Simulation summary

formula & case & method & remark & result \\
\hline
gas-phase reaction Al(hfac)Cl2 → AlCl2 + hfac & hfac: hexafluoroacetylacetonate & ωB97M-V//PBE0-D3(BJ) & not checked against measurements & reaction enthalpy at 298 K 577.7 kJ/mol \\
gas-phase reaction ZrCl3(NEt2) → ZrHCl3 + EtN=CHMe & - & ωB97M(2)//PBE0-D3(BJ) & not checked against measurements & reaction enthalpy at 298 K 221.8 kJ/mol \\
gas-phase reaction TaHF4 → TaF3 + HF & - & CCSD(T)//PBE0-D3(BJ) & not checked against measurements & reaction enthalpy at 298 K 274.2 kJ/mol \\
vapor-phase conversion of ZnCl2 and AlH3 into ZnHCl and AlH2Cl by exchange of ligands & - & PBE0-D3(BJ)//ωB97X-D3(BJ) & not checked against measurements & enthalpy of reaction at 298 K -52.2 kJ/mol \\
gas-phase reaction Sc(iPr-amd)3 + H2O → Sc(OH)(iPr-amd)2 + HiPr-amd & iPr-amd: N,N'-diisopropylacetamidinato & r2SCAN-D4//PBE0-D3(BJ) & not checked against measurements & reaction enthalpy at 298 K 19.8 kJ/mol \\
gas-phase ligand exchange Si(CH3)3(N(CH3)2) + BH3 → SiH(CH3)3 + BH2N(CH3)2 & - & r2SCAN-D4//ωB97X-D3(BJ) & not checked against measurements & enthalpy of reaction at 298 K -116.2 kJ/mol \\
gas-phase protolysis Rh(acac)(cod) + HCOOH → Rh(HCOO)(cod) + Hacac & Hacac: acetylacetone (enol), acac: acetylacetonate, cod: 1,5-cyclooctadiene & r2SCAN-D4//ωB97X-D3(BJ) & the same calculation in ωB97M-V missed its lab check on transition metals' reaction enthalpies & enthalpy of reaction at 298 K 39.2 kJ/mol \\
gas-phase reaction CH3CH(CH3)NCHCHNH → CH3CHCH3 + NHCHCHN & - & r2SCAN-D4//PBE0-D3(BJ) & not checked against measurements & reaction enthalpy at 298 K 287.9 kJ/mol \\
the gas-phase reaction WF6 + Si(O)(OSiH3)2 → W(OSiF(OSiH3)2)F5 & second reactant: a molecular model of a silanone, which is an Si=O; surface modeled: silica & r2SCAN-D4//ωB97X-D3(BJ) & not checked against measurements & enthalpy of reaction at 298 K -339.9 kJ/mol \\
gas-phase reaction Hf(MeCp)(OiPr)3 → Hf(MeCp)H(OiPr)2 + Me2CO & - & PBE0-D3(BJ) & not checked against measurements & reaction enthalpy at 298 K 201.7 kJ/mol; ΔS(298 K, 1 bar) for the reaction 182 J/(mol K) \\
gas-phase reaction ZrH4 + H2O → ZrH3(OH) + H2 & - & ωB97M(2)//PBE0-D3(BJ) & not checked against measurements & reaction enthalpy at 298 K -208.6 kJ/mol \\
gas-phase reaction Ir(Me-amd)(chd) + H2 → IrH(chd) + HMe-amd & Me-amd: N,N'-dimethylacetamidinato, chd: 1,3-cyclohexadiene & CCSD(T)//PBE0-D3(BJ) & not checked against measurements & reaction enthalpy at 298 K 148.6 kJ/mol \\
gas-phase insertion pathway from MoOF4 + SiCl2 to MoO(SiCl2F)F3 & - & r2SCAN-D4//ωB97X-D3(BJ) & the same calculation in ωB97M-V missed its lab check on transition metals' reaction enthalpies & enthalpy of reaction at 298 K -177.7 kJ/mol \\
gas-phase addition reaction of MoOF4 with BCl3 giving Mo(BCl2O)ClF4 & - & ωB97M-V//ωB97X-D3(BJ) & not checked against measurements & enthalpy of reaction at 298 K 20.3 kJ/mol; reaction free energy ΔG at 100 °C and 1 bar 73.9 kJ/mol; reaction free energy ΔG at 200 °C and 1 bar 89.4 kJ/mol; reaction free energy ΔG at 300 °C and 1 bar 104.9 kJ/mol; reaction free energy ΔG at 400 °C and 1 bar 120.3 kJ/mol \\
vapor-phase conversion of SiH2I2 and AlH3 into SiH3I and AlH2I by exchange of ligands & - & ωB97M-V//ωB97X-D3(BJ) & not checked against measurements & enthalpy of reaction at 298 K -74.5 kJ/mol; reaction free energy ΔG at 100 °C and 1 bar -78.9 kJ/mol; reaction free energy ΔG at 200 °C and 1 bar -80.2 kJ/mol; reaction free energy ΔG at 300 °C and 1 bar -81.6 kJ/mol; reaction free energy ΔG at 400 °C and 1 bar -83.0 kJ/mol \\
gas-phase oxidative addition of HCl to Rh(Me-amd)(CO)2 to give RhH(Me-amd)Cl(CO)2 & Me-amd: N,N'-dimethylacetamidinate & PW6B95-D3(BJ)//ωB97X-D3(BJ) & the same calculation in ωB97M-V missed its lab check on transition metals' reaction enthalpies; a species has a lower, rearranged form; the path may end in a higher isomer of the product & enthalpy of reaction at 298 K -11.5 kJ/mol \\